| crystal | space group | system | method | remark | result |
|---|---|---|---|---|---|
| a-Ga-Zn-O (cation ratio Ga:Zn = 5:1) | - | O atom (neighbours Ga at 1.83 Å (which has 4 O), Ga at 1.90 Å (3 O), Zn at 1.99 Å (4 O); 3.01 Å from the defect) at an O vacancy (charge 0; the missing O was bonded to 2 Ga and 1 Zn; nearest metals Ga at 1.6 Å, Ga at 1.8 Å, Zn at 2.5 Å, Ga at 3.0 Å and Ga at 3.3 Å) | LAK with a full core hole on r2SCAN geometries | such values missed their lab check; a learned potential made the glass | ΔE_onset (O K-edge XAS, relative to the same atom without the defect) -0.60 eV; O K-edge NEXAFS centroid shift referenced to the same atom without the defect 0.06 eV |
| a-Ga-Zn-O (cation ratio Ga:Zn = 1:5) | - | Zn atom (bonded to 4 O; 3.86 Å from the defect) at interstitial H (charge -1; as a hydroxyl; nearest metals Ga at 2.2 Å, Ga at 2.5 Å, Zn at 2.6 Å, Zn at 2.6 Å and Zn at 2.9 Å) | LAK on r2SCAN geometries | such values missed their lab check; a learned potential made the glass; it may ionize in a larger cell; metals trap two of the electrons, and in HSE06 such forms are almost never as stable as charge +1 | C_Q (e²qQ/h) of ⁶⁷Zn 23.3 MHz |
| HfO2 (Pca2₁) doped with Ti at 12.5% of the cation sublattice | - | biaxially strained (0%) (111) film, single Hf28Ti4O64 SQS, coherent polarization reversal by exchange of the polar and nonpolar spacer layers | DFT-LDA | the same calculation in r2SCAN+rVV10 missed its lab check; real films switch at far lower fields | homogeneous-switching coercive field from the path's steepest slope, forward 13.6 MV/cm; Ec (intrinsic, max. path slope, backward) 12.2 MV/cm |
| h-BN | P63/mmc | (B_N–Al_B) defect complex, at the measured lattice, charge -1, spin 1/2, about Cs symmetry, nucleus: B with 3 N at 1.53 to 1.59 Å and 1 B at 1.82 Å, 1.82 Å from the atom with the most spin | PBEsol on HSE06 geometries | - | ¹¹B isotropic HFCC -10.3 MHz; ¹¹B anisotropic hyperfine constant b (A∥ = a + 2b) 1.84 MHz; ¹¹B quadrupolar coupling constant CQ 0.65 MHz; net unpaired spin inside the atomic Voronoi polyhedron 0.007 electrons |
| ScAl7N8 | Cm | K on Sc's site, an ordered alloy | DD-RSH-CAM | - | nearest-neighbor K-N distance (charge state +2) 2.31 Å; K off-site displacement, q = +2 0.04 Å; nearest-neighbor K-N distance (charge state +1) 2.30 Å; K off-site displacement, q = +1 0.06 Å; nearest-neighbor K-N distance (charge state 0) 2.27 Å; K off-site displacement, q = 0 0.19 Å |
| the reaction Rh(EtCp)(cod)* + O* → Rh(cyclo[C(CHCH3)CHCHCHCH])(cod)* + OH* on Rh(211) precovered with 7.9 O per nm² | - | 1.78 nm² cell, cod: 1,5-cyclooctadiene | r2SCAN+rVV10//rev-vdW-DF2 | the same calculation in rev-vdW-DF2 missed its lab check on clean surfaces' barriers; the layer rearranges into a higher form than its reference, and a lower one may exist; the slab's lower magnetic state isn't used; it binds differently on the clean surface; the clean surface's cell may differ in width | change in transition-state energy from the clean surface, with both energies relative to the gas 2.59 eV |
| a-In-Zn-O (cation ratio In:Zn = 1:1) | - | O atom (bonded to 4 In at 2.11 to 2.27 Å) (the higher in coupling of 2 such), pristine structure from quench run 6 | DFT (r2SCAN) | such values missed their lab check; a learned potential made the glass | oxygen-17 quadrupolar coupling C_Q 1.94 MHz; electric-field-gradient (EFG) asymmetry η 0.62 |
| gaseous Si(nPr)(OMe)2 | - | name: dimethoxo(propyl)silicon | binary-encounter-Bethe (BEB) theory on G0W0 levels//ωB97X-D3(BJ) | not checked against measurements | electron-impact ionisation rate coefficient for Maxwellian electrons at kT = 2 eV 6e-16 m³/s; electron-impact ionisation rate coefficient for Maxwellian electrons at kT = 3 eV 4.4e-15 m³/s; electron-impact ionisation rate coefficient for Maxwellian electrons at kT = 5 eV 2.8e-14 m³/s; electron-impact ionisation rate coefficient for Maxwellian electrons at kT = 10 eV 1.5e-13 m³/s |
| the reaction HCHO* → CH2* + O* on Mo(110) precovered with 6.2 Br per nm² | - | 1.12 nm² cell | harmonic transition-state theory on optB88-vdW//rev-vdW-DF2 | the same calculation in rev-vdW-DF2 missed its lab check on clean surfaces' barriers | 200 °C forward rate constant, log10(k/s⁻¹) 10.8; 300 °C forward rate constant, log10(k/s⁻¹) 11.3; 400 °C forward rate constant, log10(k/s⁻¹) 11.7; common logarithm of the rate constant of the back reaction in s⁻¹ per site, at 300 °C and unit coverages -5.7 |
| clean GaN(10-10) with adsorbed Si2Cl6 | - | coverage 1.01 per nm², reacted: split into Si2Cl4 (on Ga and N) and 2 × Cl (on Ga), 2 Si-Cl bonds opened | HSE06-D3//r2SCAN+rVV10 | not checked against measurements; other products may be lower | reactive adsorption energy from the gas (negative if exothermic) -5.74 eV |
| reaction Ru(hfac)2(CO)2* → Ru(CF3C(O)CC(CF3)O)(hfac)(CO)2* + H* on Ru(0001) precovered with 0.6 hfac per nm² | - | 1.59 nm² cell, hfac: hexafluoroacetylacetonate | harmonic transition-state theory on RPBE//rev-vdW-DF2 | an adsorbed state may be short-lived; may be too fast, as any rise to the separated fragments isn't counted; the reactant is unbound in this method, so this means little | 200 °C forward rate constant, log10(k/s⁻¹) 3.5; 300 °C forward rate constant, log10(k/s⁻¹) 5.2; 400 °C forward rate constant, log10(k/s⁻¹) 6.5 |
| amorphous In-Ga oxide (In:Ga = 2:1) | - | In atom (neighbours O at 2.12, 2.18, 2.19, 2.24 and 2.37 Å; H at 1.79 Å; nearest metal In at 3.20 Å; 1.79 Å from the defect) at an O vacancy holding one H (charge -1; as H on metal; the missing O was bonded to 2 In and 1 Ga; nearest metals Ga at 1.6 Å, In at 1.9 Å, In at 2.4 Å, In at 3.1 Å and Ga at 3.1 Å) | LAK on r2SCAN geometries | such values missed their lab check, which had only other elements; a learned potential made the glass; metals trap two of the electrons, and in HSE06 such forms are almost never as stable as charge +1 | ¹¹⁵In NQCC (C_Q) -244 MHz; electric-field-gradient (EFG) asymmetry η 0.41 |
| alpha-quartz GeO2 | P3121 | Al on Ge's site next to interstitial H, charge 0, C1 symmetry, local vibrational mode: the 2nd highest of 6, a bend or wag of H across its bond to O | HSE06 at r2SCAN's lattice | - | ω_harm 1211 cm^-1 |
| amorphous In-Ga-Zn oxide (In:Ga:Zn = 5:1:6) | - | O atom (bonded to 2 In and 2 Zn; 2.84 Å from the defect) at an O vacancy holding one H (charge -1; as H on metal; the missing O was bonded to 2 In and 2 Zn; nearest metals Zn at 2.0 Å, In at 2.0 Å, Zn at 2.2 Å, In at 2.4 Å and Zn at 3.1 Å) | DFT (r2SCAN) | not checked against measurements; a learned potential made the glass; it may ionize in a larger cell; metals trap two of the electrons, and in HSE06 such forms are almost never as stable as charge +1; without the cell's charged background, about 0.2 eV higher per unit of positive charge; with the core hole its sign may differ | initial-state oxygen 1s core-electron binding energy minus its mean value in the film without defects 0.11 eV; change in the atom's initial-state O 1s binding energy on introducing the defect 0.09 eV |
| intermetallic ScAl | Pm-3m | unsupported (110) film with a thickness of 1.91 nm, made, conduction along [001] at 300 K, 8 atomic planes thick | PBEsol on rescaled r2SCAN geometries | not checked against measurements | width-normalized ballistic conductance at ΔEF = -0.2 eV 8.53 G₀/nm; width-normalized ballistic conductance at ΔEF = -0.1 eV 9.09 G₀/nm; width-normalized ballistic conductance at ΔEF = +0.1 eV 9.82 G₀/nm; width-normalized ballistic conductance at ΔEF = +0.2 eV 10.2 G₀/nm |
| Aurivillius-phase Ta2Bi2SrO9 | Cmc21 | W_Sr defect | DD-RSH-CAM | - | zero-phonon energy for hole capture at a centre of charge +3 2.73 eV; lattice relaxation energy for hole capture by the +3 charge state 1.19 eV; mean phonon energy ħω for hole capture at q = +3 71 meV; ΔEb (classical, nonradiative hole capture, q = +3) 0.50 eV; free-to-bound emission peak (radiative hole capture, initial q = +3) 1.54 eV; emission bandwidth at room temperature for hole capture by a center of charge +3 0.73 eV |